Simulation summary

Al$_4$InSb$_5$ (Cm); OFR2 (remark: doubtful); conduction-band effective mass: 0.24 m_e
InN$_3$Sc$_2$ (Immm); BEEF-vdW; atomic volume: 12.1 Å³/atom